First-principles data

1. atomic N on NH-precovered Rh(111) (7.9 NH/nm²), slab cell with a surface area of 1.01 nm²: r2SCAN+rVV10//rev-vdW-DF2 (remark: the same calculation in rev-vdW-DF2 missed its lab check on clean surfaces; the slab's lower magnetic state isn't used) E_form using NH3 gas and H2 gas as references 1.58 eV, ΔE_ads relative to the clean surface (positive = weaker adsorption) 1.23 eV
2. CCCC* on mixed Ru/Si-terminated RuSi(110) (CsCl structure): optB88-vdW//rev-vdW-DF2 (remark: the same calculation in rev-vdW-DF2 missed its lab check; the surface itself rearranges) E_form using CH4 gas and H2 gas as references 8.21 eV
3. oxygen vacancy in amorphous In–Zn–O (In:Zn = 1:3), O site with 2 In + 2 Zn neighbours, averaged over 7 sites, E_F = CBM, ½O2 reference: DFT-HSE06 (remark: a learned potential made the glass; not checked against measurements; some of its traps are shallow in r2SCAN, and may ionise in a larger cell) formation energy at charge 0 3.32 eV
4. F on O's site in amorphous InGaZnO4 (cooled at 270 K/ps), at an O site originally bonded to Zn at 1.87 Å, Zn at 1.98 Å, In at 2.08 Å, In at 2.22 Å, Fermi level at the conduction band minimum, against ½F2 and ½O2: HISS (remark: a learned potential made the glass; not checked against measurements; one site in one model; includes a lasting rearrangement of the glass) formation energy at charge -1 0.79 eV
5. cyclo[C(C)CCHCHCHCH] adsorbed on Mo(110): RPBE//rev-vdW-DF2 (remark: the same calculation in rev-vdW-DF2 missed its lab check) E_form using CH4 gas and H2 gas as references 8.44 eV
6. cyclic C(C(C)(CH))CCC(CH3)(O)CHCH adsorbed on Ru(10-11): rev-vdW-DF2 (remark: this method missed its lab check) ΔE_f (vs. CH4(g), H2O(g), H2(g)) 9.43 eV
7. surface-bound Mo(H2O)(NH2) on (001)-oriented, Mo/N-terminated beta-phase Mo2N: rev-vdW-DF2 (remark: this method missed its lab check) ΔE_f [Mo(s), NH3(g), H2O(g), H2(g) reference] -0.52 eV
8. CH3CC/IrAl(110) with mixed Al/Ir termination: RPBE//rev-vdW-DF2 (remark: the same calculation in rev-vdW-DF2 missed its lab check) E_form using CH4 gas and H2 gas as references 4.20 eV